First-principles data

Compound; Case; Functional; Remark; Energy change from the isolated neutral dangling bond and gaseous H₂ to the initial state [eV]; Apparent reaction barrier measured from the isolated neutral dangling bond and gaseous H₂ [eV]; Relative energy of the final state (zero: separated neutral dangling bond and H₂ gas molecule) [eV]; Reaction energy from isolated reactants to isolated products [eV]
twofold-coordinated N with a dangling bond (bonded to two Si) near Si₃N₄/GaN interfaces on polar GaN faces; 4.8 Å into the amorphous Si3N4 from interface 2, the N face, (000-1), of GaN against Si3N4, total charge 0, reaction: N• + H2 → N-H + H; LC-ωPBE; "one path at one site in one model; not checked against measurements"; 0.43; 0.60; -0.17; -0.35
Ge DB backed by three Ge atoms near the Ge(001)/GeO₂ interface, interface model 2; 0.2 Å into the Ge from interface 2, total charge 0, reaction: Ge• + H2 → Ge-H + H; HSE06; "one path at one site in one model; the released atom ends up bonded, not free; not checked against measurements"; 0.22; 1.66; 0.35; 1.51